Simulation summary

Calculations on the CF₂CO + F⁺ + 2e⁻ channel in the electron ionization of gas-phase CF₃CO (parent molecule: trifluoroacetyl radical) with r2SCAN-D4//ωB97X-D3(BJ) (remark: not checked against measurements) yield a thermodynamic threshold (T = 0 K) of 21.45 eV. Calculations on an H atom (of a hydroxyl; nearest O at 0.966 and 2.44 Å; its O has Ga at 1.96 Å (which has 5 O), Zn at 2.21 Å (5 O)) at interstitial H (charge -1; as a hydroxyl; nearest metals Ga at 2.4 Å, Zn at 2.6 Å, In at 2.9 Å, Zn at 3.0 Å and Zn at 3.0 Å) in non-crystalline In–Ga–Zn oxide with [In]:[Ga]:[Zn] = 1:3:2 with LAK on r2SCAN geometries (remark: such values missed their lab check, which had only other elements; a learned potential made the glass; metals trap two of the electrons, and in HSE06 such forms are almost never as stable as charge +1; includes a lasting rearrangement of the glass) yield a ²H C_Q of 0.299 MHz and a η (EFG) of 0.09. Calculations on partially F-substituted Si(100)-(2×1) with one OH and one H per dimer and all OH on the same side of the row, 0.8 OH nm⁻² exchanged for F (1.18 nm² cell) with r2SCAN+rVV10 yield a back-bond scission count per cell of 0.0. Calculations on a free-standing 1.1 nm thick (100) film of CoSi (space group P213) (20 atomic layers, both faces Co/Si-terminated and cut 0.87 Å above the next Co/Si layer, with 5.2 H atoms/nm² adsorbed in an ordered layer on the top face, 300 K, current along the more conductive in-plane <100> axis, by projection on atomic spheres) with r2SCAN (remark: magnetic here, unlike the bulk, perhaps spuriously; functionals differ widely on its moments) yield a ballistic conductance fraction on the H adatoms of 0.2 %, a layer-resolved ballistic conductance fraction (layer 1 from the top, Co plane) of 5.3 %, a layer-resolved ballistic conductance fraction (layer 2 from the top, Si plane) of 0.7 %, a layer-resolved ballistic conductance fraction (layer 3 from the top, Si plane) of 1.5 %, a layer-resolved ballistic conductance fraction (layer 4 from the top, Co plane) of 8.9 % and a layer-resolved ballistic conductance fraction (layer 5 from the top, Co plane) of 6.2 %. With ωB97M-V//ωB97X-D3(BJ), we obtain for the gas-phase dissociation ZnCl2(PMe3)⁺ (in loosely held pieces) → ZnCl(PMe3) + Cl⁺ (remark: not checked against measurements) a ΔE_diss(0 K) of 9.16 eV. With rev-vdW-DF2//r2SCAN+rVV10, we obtain for (benzene)(1,3-cyclohexadiene)ruthenium adsorbed on a full inhibitor layer of acetic acid (bound by AcOH + NH2* → C2H3O2* + NH3; 4.3 per nm²) on NH₂/NH-terminated amorphous Si₃N₄ (4.3 NH₂/nm², 4.3 NH/nm²) (1.16 nm² cell) (remark: not checked against measurements; one patch of a glass that a learned potential made; the slab has a lower form) an E_ads of the molecule (negative = bound) of -0.71 eV. Calculations on a surface O atom (bonded to 3 Mo, and to Zr of the adsorbate; 0.1 Å above the adsorbate-free surface's top heavy atom; one of 2 alike) beside intact adsorbed ZrCp(NMe2)3 on Mo(110)-(2×1)-O (θ = 1/2, 3-fold hollow sites) (coverage 0.89 per nm²) with r2SCAN+rVV10 (remark: at best metastable, as a reacted form is lower) yield an O-Mo bond length (min) of 2.07 Å, a longest O–Mo bond length of 2.10 Å and an O–Zr bond length to the adsorbate of 2.16 Å. Calculations on interstitial O₂ in an amorphous In–Ga–Zn oxide with atomic ratio In:Ga:Zn = 3:2:1 (at a site beside a void where it rests at charge 0 as a triplet O2 molecule, with O bonded to no metal, and O bonded to no metal) with HSE06 (relaxed in HSE06) (remark: a learned potential made the glass; not checked against measurements, and a related check on crystals missed; one site in one model; includes a lasting rearrangement of the glass) yield a correlation energy U of -0.51 eV. With rev-vdW-DF2, we obtain for O_S in free-standing monolayer 1T-SnS₂ (remark: such values missed their lab check) a (2+/0) transition level above the valence band of -0.48 eV, a (2+/0) transition level below the conduction band of 1.96 eV and an ε(+2/0) vs. vacuum of -7.42 eV. With transition-state theory with Eckart tunneling on PW6B95-D3(BJ)//ωB97X-D3(BJ), we obtain for the gas-phase oxygen transfer Pt(CH3)2(cod) + N2O → PtO(CH3)2(cod) + N2 (cod: 1,5-cyclooctadiene) (remark: the same calculation in ωB97M-V missed its lab check on rates) a log₁₀ of the rate coefficient in cm³ molecule⁻¹ s⁻¹ at 100 °C in the high-pressure limit of -40.9, a log₁₀ of the rate coefficient in cm³ molecule⁻¹ s⁻¹ at 200 °C in the high-pressure limit of -34.9, a log₁₀ of the rate coefficient in cm³ molecule⁻¹ s⁻¹ at 300 °C in the high-pressure limit of -31.0 and a log₁₀ of the rate coefficient in cm³ molecule⁻¹ s⁻¹ at 400 °C in the high-pressure limit of -28.2. With binary-encounter-Bethe (BEB) theory on Hartree-Fock orbitals with an ωB97M-V threshold, we obtain for gaseous SiH3(NEt2) (name: (diethylamino)silane) (remark: not checked against measurements) a ⟨σ_ion v⟩ for Maxwellian electrons at kT_e = 2 eV of 4.3e-16 m³/s, a ⟨σ_ion v⟩ for Maxwellian electrons at kT_e = 3 eV of 3.2e-15 m³/s, a ⟨σ_ion v⟩ for Maxwellian electrons at kT_e = 5 eV of 2.1e-14 m³/s and a ⟨σ_ion v⟩ for Maxwellian electrons at kT_e = 10 eV of 1.1e-13 m³/s. Calculations on a two-atom system of uncharged Kr and I in free space (lowest electronic state found, head-on collision, by centre-of-mass energy) with scalar-relativistic CCSD(T) (remark: not checked against measurements) yield a classical turning point at 1 eV of 2.627 Å, a classical turning point at 3 eV of 2.308 Å, a classical turning point at 10 eV of 1.940 Å, a classical turning point at 30 eV of 1.594 Å, a classical turning point at 100 eV of 1.247 Å and a classical turning point at 300 eV of 0.953 Å. Calculations on gaseous Co(C2H4)2 (name: bis(ethylene)cobalt) with binary-encounter-Bethe (BEB) theory on Hartree-Fock orbitals with an ωB97M-V threshold (remark: not checked against measurements; its ionization threshold is unsure; Hartree-Fock's electronic state may differ from DFT's; spin-contaminated) yield a total electron impact ionisation cross-section at 50 eV of 13.4 Å², a total electron impact ionisation cross-section at 70 eV of 14.1 Å², a total electron impact ionisation cross-section at 100 eV of 13.8 Å², a total electron impact ionisation cross-section at 200 eV of 11.3 Å², a total electron impact ionisation cross-section at 500 eV of 6.86 Å² and a total electron impact ionisation cross-section at 1000 eV of 4.24 Å². Calculations on atomic S adsorbed on bare NiSi(010), in the setting Pnma, whose b is the shortest axis (coverage 0.89 per nm²) with RPBE (remark: the thin slab distorts; the surface is metastable, as it has a lower form; a bond of the surface opens) yield a length of the shortest adsorbate-to-surface S-Si bond of 2.25 Å. With rev-vdW-DF2//r2SCAN+rVV10, we obtain for the etch step *HfF5 + HCl(g) → *HfF5-Cl + H (on 1 F) (HCl splitting its H-Cl bond) on F-covered monoclinic HfO₂(1̄11), 18.3 F atoms/nm² (1.31 nm² cell) (remark: not checked against measurements; other bonds change too; the product isn't quite the equation's; the surface is metastable, as it has a lower form) a reaction energy referenced to the separated reactants of 0.07 eV. Calculations on the reaction Co(CH3)* + Cl* + CH4(g) → Co(CH3)2* + HCl(g) at a top Co atom (originally bonded to 5 Cl) on CoCl2(10-14) (1.49 nm² cell) with HSE06-D3(BJ)//r2SCAN+rVV10 (remark: not checked against measurements; another spin state is close in energy; its electronic state is in doubt) yield a reaction energy for uptake of the ligand of 3.04 eV.